Calculated properties

* amorphous Ti$_{0.62}$Mg$_{0.38}$O$_{1.62}$: r2SCAN+rVV10 (remark: a learned potential made the glass) k$_{min}$(300 K) in the Cahill-Pohl model 1.3 W/m-K, Cahill–Pohl κ$_{min}$(T → ∞) 1.6 W/m-K, longitudinal acoustic velocity 6.90 km/s, transverse elastic wave velocity 3.62 km/s
* amorphous silicon yttrium magnesium oxynitride (Y/(Si+Y+Mg) = 0.14, Mg/(Si+Y+Mg) = 0.06, N/(N+O) = 0.5): r2SCAN+rVV10 (remark: a learned potential made the glass) k$_{min}$(300 K) in the Cahill-Pohl model 1.3 W/m-K, Cahill–Pohl κ$_{min}$(T → ∞) 1.7 W/m-K, longitudinal acoustic velocity 7.56 km/s, transverse elastic wave velocity 4.21 km/s
* amorphous Si–N (76 at.% Si and 24 at.% N, mass density 2.488 g cm⁻³): r2SCAN+rVV10 (remark: a learned potential made the glass) k$_{min}$(300 K) in the Cahill-Pohl model 1.2 W/m-K, Cahill–Pohl κ$_{min}$(T → ∞) 1.5 W/m-K, longitudinal acoustic velocity 8.24 km/s, transverse elastic wave velocity 4.84 km/s
* amorphous Sb$_{0.16}$Te$_{0.69}$Se$_{0.15}$: r2SCAN+rVV10 (remark: a learned potential made the glass; its conductivities tend to be high) k$_{min}$(300 K) in the Cahill-Pohl model 0.23 W/m-K, Cahill–Pohl κ$_{min}$(T → ∞) 0.23 W/m-K, longitudinal acoustic velocity 2.17 km/s, transverse elastic wave velocity 1.14 km/s
* amorphous Ta$_{0.61}$Mg$_{0.39}$O$_{1.92}$: r2SCAN+rVV10 (remark: a learned potential made the glass) k$_{min}$(300 K) in the Cahill-Pohl model 0.89 W/m-K, Cahill–Pohl κ$_{min}$(T → ∞) 0.99 W/m-K, longitudinal acoustic velocity 4.67 km/s, transverse elastic wave velocity 2.43 km/s
* amorphous In$_{0.7}$Zn$_{0.2}$Sn$_{0.1}$O$_x$: r2SCAN+rVV10 (remark: a learned potential made the glass) k$_{min}$(300 K) in the Cahill-Pohl model 0.89 W/m-K, Cahill–Pohl κ$_{min}$(T → ∞) 1.0 W/m-K, longitudinal acoustic velocity 5.00 km/s, transverse elastic wave velocity 2.48 km/s
* amorphous Sn$_{0.71}$W$_{0.16}$Mg$_{0.13}$O$_{2.03}$: r2SCAN+rVV10 (remark: a learned potential made the glass) k$_{min}$(300 K) in the Cahill-Pohl model 0.91 W/m-K, Cahill–Pohl κ$_{min}$(T → ∞) 1.0 W/m-K, longitudinal acoustic velocity 4.87 km/s, transverse elastic wave velocity 2.59 km/s
* amorphous Ti$_{0.71}$Nb$_{0.09}$Te$_{0.2}$O$_{2.04}$: r2SCAN+rVV10 (remark: a learned potential made the glass) k$_{min}$(300 K) in the Cahill-Pohl model 0.97 W/m-K, Cahill–Pohl κ$_{min}$(T → ∞) 1.1 W/m-K, longitudinal acoustic velocity 5.15 km/s, transverse elastic wave velocity 2.83 km/s
* amorphous Ge$_{0.21}$As$_{0.49}$Te$_{0.2}$S$_{0.1}$: r2SCAN+rVV10 (remark: a learned potential made the glass; its conductivities tend to be high) k$_{min}$(300 K) in the Cahill-Pohl model 0.34 W/m-K, Cahill–Pohl κ$_{min}$(T → ∞) 0.35 W/m-K, longitudinal acoustic velocity 2.73 km/s, transverse elastic wave velocity 1.50 km/s
* amorphous Al80Mg14Zr6 oxide: r2SCAN+rVV10 (remark: a learned potential made the glass) k$_{min}$(300 K) in the Cahill-Pohl model 1.4 W/m-K, Cahill–Pohl κ$_{min}$(T → ∞) 1.8 W/m-K, longitudinal acoustic velocity 7.52 km/s, transverse elastic wave velocity 4.10 km/s
* amorphous Al$_{0.7}$Zr$_{0.12}$Ba$_{0.11}$Si$_{0.07}$O$_{1.54}$: r2SCAN+rVV10 (remark: a learned potential made the glass) k$_{min}$(300 K) in the Cahill-Pohl model 1.1 W/m-K, Cahill–Pohl κ$_{min}$(T → ∞) 1.4 W/m-K, longitudinal acoustic velocity 6.39 km/s, transverse elastic wave velocity 3.46 km/s
* amorphous Si73H27 at 2.288 g/cm³: r2SCAN+rVV10 (remark: a learned potential made the glass) k$_{min}$(300 K) in the Cahill-Pohl model 1.2 W/m-K, Cahill–Pohl κ$_{min}$(T → ∞) 1.4 W/m-K, longitudinal acoustic velocity 7.42 km/s, transverse elastic wave velocity 4.14 km/s
* amorphous silicon-nitrogen-hydrogen (43.4 at.% Si, 51.9 at.% N and 4.7 at.% H, mass density 2.8 g cm⁻³): r2SCAN+rVV10 (remark: a learned potential made the glass) k$_{min}$(300 K) in the Cahill-Pohl model 1.5 W/m-K, Cahill–Pohl κ$_{min}$(T → ∞) 2.3 W/m-K, longitudinal acoustic velocity 9.68 km/s, transverse elastic wave velocity 5.77 km/s
* amorphous Sb30Te70: r2SCAN+rVV10 (remark: a learned potential made the glass; its conductivities tend to be high) k$_{min}$(300 K) in the Cahill-Pohl model 0.23 W/m-K, Cahill–Pohl κ$_{min}$(T → ∞) 0.23 W/m-K, longitudinal acoustic velocity 2.21 km/s, transverse elastic wave velocity 1.16 km/s
* amorphous Sn76In24 oxide: r2SCAN+rVV10 (remark: a learned potential made the glass) k$_{min}$(300 K) in the Cahill-Pohl model 0.96 W/m-K, Cahill–Pohl κ$_{min}$(T → ∞) 1.1 W/m-K, longitudinal acoustic velocity 5.29 km/s, transverse elastic wave velocity 2.67 km/s
* amorphous Sb28Ge22Si20Te30: r2SCAN+rVV10 (remark: a learned potential made the glass; its conductivities tend to be high) k$_{min}$(300 K) in the Cahill-Pohl model 0.36 W/m-K, Cahill–Pohl κ$_{min}$(T → ∞) 0.37 W/m-K, longitudinal acoustic velocity 2.97 km/s, transverse elastic wave velocity 1.69 km/s
* amorphous Ge$_{0.26}$Si$_{0.34}$Te$_{0.4}$: r2SCAN+rVV10 (remark: a learned potential made the glass; its conductivities tend to be high) k$_{min}$(300 K) in the Cahill-Pohl model 0.39 W/m-K, Cahill–Pohl κ$_{min}$(T → ∞) 0.40 W/m-K, longitudinal acoustic velocity 3.21 km/s, transverse elastic wave velocity 1.82 km/s
* amorphous Zr$_{0.43}$Si$_{0.29}$Y$_{0.28}$O$_{1.86}$: r2SCAN+rVV10 (remark: a learned potential made the glass) k$_{min}$(300 K) in the Cahill-Pohl model 1.0 W/m-K, Cahill–Pohl κ$_{min}$(T → ∞) 1.2 W/m-K, longitudinal acoustic velocity 5.84 km/s, transverse elastic wave velocity 3.07 km/s
* amorphous Hf$_{0.9}$Al$_{0.05}$La$_{0.05}$O$_{1.95}$: r2SCAN+rVV10 (remark: a learned potential made the glass) k$_{min}$(300 K) in the Cahill-Pohl model 0.93 W/m-K, Cahill–Pohl κ$_{min}$(T → ∞) 1.0 W/m-K, longitudinal acoustic velocity 4.90 km/s, transverse elastic wave velocity 2.56 km/s
* amorphous Zn$_{0.43}$In$_{0.33}$Sn$_{0.24}$O$_x$: r2SCAN+rVV10 (remark: a learned potential made the glass) k$_{min}$(300 K) in the Cahill-Pohl model 0.91 W/m-K, Cahill–Pohl κ$_{min}$(T → ∞) 1.0 W/m-K, longitudinal acoustic velocity 4.97 km/s, transverse elastic wave velocity 2.48 km/s
* amorphous Si12Te88: r2SCAN+rVV10 (remark: a learned potential made the glass; its conductivities tend to be high) k$_{min}$(300 K) in the Cahill-Pohl model 0.22 W/m-K, Cahill–Pohl κ$_{min}$(T → ∞) 0.22 W/m-K, longitudinal acoustic velocity 2.11 km/s, transverse elastic wave velocity 1.15 km/s
* amorphous PbO–SiO$_2$ (49.3 mol% PbO, 50.7 mol% SiO$_2$): r2SCAN+rVV10 (remark: a learned potential made the glass) k$_{min}$(300 K) in the Cahill-Pohl model 0.54 W/m-K, Cahill–Pohl κ$_{min}$(T → ∞) 0.56 W/m-K, longitudinal acoustic velocity 3.10 km/s, transverse elastic wave velocity 1.68 km/s
* amorphous Ta$_{0.79}$La$_{0.14}$Al$_{0.07}$O$_{2.29}$: r2SCAN+rVV10 (remark: a learned potential made the glass) k$_{min}$(300 K) in the Cahill-Pohl model 0.73 W/m-K, Cahill–Pohl κ$_{min}$(T → ∞) 0.78 W/m-K, longitudinal acoustic velocity 3.98 km/s, transverse elastic wave velocity 2.14 km/s
* amorphous hafnium lanthanum zirconium oxynitride (La/(Hf+La+Zr) = 0.39, Zr/(Hf+La+Zr) = 0.11, N/(N+O) = 0.13): r2SCAN+rVV10 (remark: a learned potential made the glass) k$_{min}$(300 K) in the Cahill-Pohl model 0.82 W/m-K, Cahill–Pohl κ$_{min}$(T → ∞) 0.89 W/m-K, longitudinal acoustic velocity 4.65 km/s, transverse elastic wave velocity 2.39 km/s
* amorphous silicon aluminum strontium zirconium oxynitride (Al/(Si+Al+Sr+Zr) = 0.23, Sr/(Si+Al+Sr+Zr) = 0.23, Zr/(Si+Al+Sr+Zr) = 0.23, N/(N+O) = 0.44): r2SCAN+rVV10 (remark: a learned potential made the glass) k$_{min}$(300 K) in the Cahill-Pohl model 1.1 W/m-K, Cahill–Pohl κ$_{min}$(T → ∞) 1.2 W/m-K, longitudinal acoustic velocity 6.12 km/s, transverse elastic wave velocity 3.28 km/s
* amorphous In$_{0.34}$Mg$_{0.3}$Zn$_{0.25}$Ga$_{0.11}$O$_{1.23}$: r2SCAN+rVV10 (remark: a learned potential made the glass) k$_{min}$(300 K) in the Cahill-Pohl model 0.99 W/m-K, Cahill–Pohl κ$_{min}$(T → ∞) 1.1 W/m-K, longitudinal acoustic velocity 5.42 km/s, transverse elastic wave velocity 2.71 km/s
* amorphous As$_{0.19}$Se$_{0.37}$S$_{0.44}$: r2SCAN+rVV10 (remark: a learned potential made the glass; its conductivities tend to be high) k$_{min}$(300 K) in the Cahill-Pohl model 0.26 W/m-K, Cahill–Pohl κ$_{min}$(T → ∞) 0.27 W/m-K, longitudinal acoustic velocity 2.20 km/s, transverse elastic wave velocity 1.14 km/s
* amorphous Si–B–C (52 at.% Si, 42 at.% B and 6 at.% C, mass density 2.485 g cm⁻³): r2SCAN+rVV10 (remark: a learned potential made the glass) k$_{min}$(300 K) in the Cahill-Pohl model 1.4 W/m-K, Cahill–Pohl κ$_{min}$(T → ∞) 1.9 W/m-K, longitudinal acoustic velocity 9.05 km/s, transverse elastic wave velocity 5.23 km/s
* amorphous Ga$_{0.54}$In$_{0.26}$Zn$_{0.2}$O$_x$: r2SCAN+rVV10 (remark: a learned potential made the glass) k$_{min}$(300 K) in the Cahill-Pohl model 0.98 W/m-K, Cahill–Pohl κ$_{min}$(T → ∞) 1.1 W/m-K, longitudinal acoustic velocity 5.29 km/s, transverse elastic wave velocity 2.72 km/s
* amorphous silicon oxynitride (N/(N+O) = 0.42): r2SCAN+rVV10 (remark: a learned potential made the glass; the cells have voids) k$_{min}$(300 K) in the Cahill-Pohl model 1.3 W/m-K, Cahill–Pohl κ$_{min}$(T → ∞) 1.7 W/m-K, longitudinal acoustic velocity 7.70 km/s, transverse elastic wave velocity 4.43 km/s
* amorphous Zn$_{0.69}$Hf$_{0.26}$Si$_{0.05}$O$_{1.31}$: r2SCAN+rVV10 (remark: a learned potential made the glass) k$_{min}$(300 K) in the Cahill-Pohl model 0.88 W/m-K, Cahill–Pohl κ$_{min}$(T → ∞) 0.98 W/m-K, longitudinal acoustic velocity 4.75 km/s, transverse elastic wave velocity 2.33 km/s
* amorphous Ga$_{0.26}$Ge$_{0.2}$Se$_{0.54}$: r2SCAN+rVV10 (remark: a learned potential made the glass; its conductivities tend to be high) k$_{min}$(300 K) in the Cahill-Pohl model 0.40 W/m-K, Cahill–Pohl κ$_{min}$(T → ∞) 0.41 W/m-K, longitudinal acoustic velocity 3.04 km/s, transverse elastic wave velocity 1.69 km/s